DFT results

compound; symmetry; method; result
Nb2GaC MAX phase; P63/mmc; r2SCAN; average DOS within approximately ±0.4 eV of the Fermi level 0.381 states/eV per atom
Mn2Al3Ga3; C222; r2SCAN; "average DOS within approximately ±0.4 eV of the Fermi level 0.409 states/eV per atom; spin polarization near the Fermi level -2.83 %; Hill shear modulus 46.83 GPa; E_VRH 115.3 GPa; maximum spin magnetic moment on a single atom 3.290 Bohr magnetons; shear sound speed (polycrystalline) 2.885 km s⁻¹"